Simulation summary

## AlNaTe$_4$Zn$_2$ (I$\bar{4}$2m, no. 121), temperature: 900, bands: hse06, doping: 19
r2SCAN's bands fitted to HSE06's (with spin-orbit coupling) results
band gap of the bands used, in HSE06 with spin-orbit coupling, negative for an overlap: 1.91 eV

## K3SbTe3 (P213), temperature: 600, bands: hse06, doping: 21
r2SCAN's bands fitted to HSE06's (with spin-orbit coupling) results
band gap of the bands used, in HSE06 with spin-orbit coupling, negative for an overlap: 2.17 eV

## CuAuWTe4 (I222), temperature: 600, bands: hse06, doping: 19
r2SCAN's bands fitted to HSE06's (with spin-orbit coupling) results
band gap of the bands used, in HSE06 with spin-orbit coupling, negative for an overlap: 0.94 eV

## C$_2$Ca (Pa$\bar{3}$, no. 205), temperature: 600, bands: hse06, doping: 21
r2SCAN's bands fitted to HSE06's (with spin-orbit coupling) results
band gap of the bands used, in HSE06 with spin-orbit coupling, negative for an overlap: 4.59 eV

## ScWB4 (P2/m), temperature: 600, bands: hse06, doping: 20
r2SCAN's bands fitted to HSE06's (with spin-orbit coupling) results
band gap of the bands used, in HSE06 with spin-orbit coupling, negative for an overlap: -0.12 eV

## Ge$_2$InRbSn$_3$ (Cmc2$_1$, no. 36), temperature: 300, bands: hse06, doping: 19
r2SCAN's bands fitted to HSE06's (with spin-orbit coupling) results
band gap of the bands used, in HSE06 with spin-orbit coupling, negative for an overlap: 0.14 eV

## Sc4O4Se3 (Amm2)
r2SCAN's bands fitted to HSE06's (with spin-orbit coupling) results
band gap of the bands used, in HSE06 with spin-orbit coupling, negative for an overlap: 1.39 eV

## Ag$_3$PSe$_4$ (I$\bar{4}$2m, no. 121), temperature: 600, bands: hse06, doping: 21
r2SCAN's bands fitted to HSE06's (with spin-orbit coupling) results
band gap of the bands used, in HSE06 with spin-orbit coupling, negative for an overlap: 1.29 eV

## PbS (Cmcm, no. 63), temperature: 300, bands: hse06, doping: 19
r2SCAN's bands fitted to HSE06's (with spin-orbit coupling) results
band gap of the bands used, in HSE06 with spin-orbit coupling, negative for an overlap: 1.22 eV

## Al$_2$Ru (I4/mmm, no. 139)
r2SCAN's bands fitted to HSE06's (with spin-orbit coupling) results
band gap of the bands used, in HSE06 with spin-orbit coupling, negative for an overlap: 0.45 eV

## NaLiAg6Ni2Pd2O12 (R3), temperature: 600, bands: hse06, doping: 19
r2SCAN's bands fitted to HSE06's (with spin-orbit coupling) results
band gap of the bands used, in HSE06 with spin-orbit coupling, negative for an overlap: 1.58 eV

## BiLa$_2$O$_2$ (Cmce, no. 64), temperature: 300, bands: hse06, doping: 20
r2SCAN's bands fitted to HSE06's (with spin-orbit coupling) results
band gap of the bands used, in HSE06 with spin-orbit coupling, negative for an overlap: 0.31 eV

## Al$_2$GeN$_4$Zn (I$\bar{4}$, no. 82), temperature: 600, bands: hse06, doping: 21
r2SCAN's bands fitted to HSE06's (with spin-orbit coupling) results
band gap of the bands used, in HSE06 with spin-orbit coupling, negative for an overlap: 4.11 eV

## RbSb$_3$Sn$_3$ (Pnma, no. 62), temperature: 900, bands: hse06, doping: 19
r2SCAN's bands fitted to HSE06's (with spin-orbit coupling) results
band gap of the bands used, in HSE06 with spin-orbit coupling, negative for an overlap: 0.82 eV

## LaSb (P$\bar{6}$m2, no. 187)
r2SCAN's bands fitted to HSE06's (with spin-orbit coupling) results
band gap of the bands used, in HSE06 with spin-orbit coupling, negative for an overlap: 0.04 eV

## As$_2$S$_3$ (P6$_3$, no. 173), temperature: 600, bands: hse06, doping: 21
r2SCAN's bands fitted to HSE06's (with spin-orbit coupling) results
band gap of the bands used, in HSE06 with spin-orbit coupling, negative for an overlap: 2.16 eV

## AuBr (F-43m)
r2SCAN's bands fitted to HSE06's (with spin-orbit coupling) results
band gap of the bands used, in HSE06 with spin-orbit coupling, negative for an overlap: 0.30 eV

## GeTe (P6$_3$mc, no. 186)
r2SCAN's bands fitted to HSE06's (with spin-orbit coupling) results
band gap of the bands used, in HSE06 with spin-orbit coupling, negative for an overlap: -0.15 eV

## LiNaSbTl (P4/nmm, no. 129), temperature: 300, bands: hse06, doping: 19
r2SCAN's bands fitted to HSE06's (with spin-orbit coupling) results
band gap of the bands used, in HSE06 with spin-orbit coupling, negative for an overlap: 0.41 eV

## HfSeTe (P2/m, no. 10), temperature: 300, bands: hse06, doping: 20
r2SCAN's bands fitted to HSE06's (with spin-orbit coupling) results
band gap of the bands used, in HSE06 with spin-orbit coupling, negative for an overlap: -0.03 eV

## delafossite AgAlO2 (R-3m), temperature: 600, bands: hse06, doping: 21
r2SCAN's bands fitted to HSE06's (with spin-orbit coupling) results
band gap of the bands used, in HSE06 with spin-orbit coupling, negative for an overlap: 2.79 eV